Simulation summary

Cu₉NaSi₃ [C2/m] | DFT-r2SCAN | bulk modulus B_0: 129 GPa
Cu₁₁Ca₃ [Immm] | r²SCAN+rVV10 | bulk modulus B_0: 58 GPa